Computed values

crystal, space group, case, theory, defect formation enthalpy ΔH_f [eV]
barium triselenide, No. 113, "neutral native selenium interstitial, 32-atom cell, Se-rich", r2SCAN meta-GGA, 1.65
rocksalt rubidium hydride, No. 225, "neutral hydrogen monovacancy, 32-atom cell, H-rich", DFT (PBEsol), 0.91
NbW2Mo2C5, No. 156, "neutral carbon monovacancy (next to 6 Mo), 40-atom cell, from the pure elements", DFT (PBEsol), 2.16
Al8C3Si3, No. 1, "neutral carbon monovacancy (site 3 of 3), 28-atom cell, from the pure elements", DFT (PBEsol), 1.18